Calculated properties

| Compound | Case | Functional | Remark | VBM relative to the vacuum level above [eV] | CB edge position vs. top vacuum level [eV] |
|---|---|---|---|---|---|
| PtSSe stacked AbC BaC on a HfS2 layer, its S side down and Se side up (S-Pt-Se) | sites labeled bottom to top, uppercase for anions and lowercase for cations, strained to the same lattice parameter | rev-vdW-DF2 | not checked against measurements | -5.595 | -4.849 |